At the r2SCAN+rVV10 level, rock-salt MgO with 2 Al for Mg and 2 Li for Mg in 16 formula units (lowest arrangement found, stress-free, space group P4/mmm) (remark: not checked against measurements) shows a mean bond distance around Mg of 2.076 Å, a shortest Mg–ligand distance of 2.034 Å, an ECoN(Mg) of 6, a maximum Mg displacement from the ideal position of 0.04 Å, a mean bond distance around Li of 2.164 Å and a shortest Li–ligand distance of 2.060 Å.
At the r2SCAN+rVV10 level, rock-salt MgO with 2 Hf for Mg and 2 Mg vacancies in 16 formula units (lowest arrangement found, stress-free, space group C2/m) (remark: not checked against measurements) shows a mean bond distance around Mg of 2.091 Å, a shortest Mg–ligand distance of 1.989 Å, an ECoN(Mg) of 5.8, a maximum Mg displacement from the ideal position of 0.15 Å, a mean bond distance around Hf of 2.079 Å and a shortest Hf–ligand distance of 1.983 Å.
According to r2SCAN+rVV10, a (110)-oriented rock-salt MgO/ZnO superlattice (3 and 1 cation planes in turn, stress-free, space group Pmmm) (remark: not checked against measurements) has a mean bond distance around Mg of 2.098 Å, a shortest Mg–ligand distance of 2.079 Å, an ECoN(Mg) of 6, a maximum Mg displacement from the ideal position of 0.00 Å, a mean bond distance around Zn of 2.119 Å and a shortest Zn–ligand distance of 2.102 Å.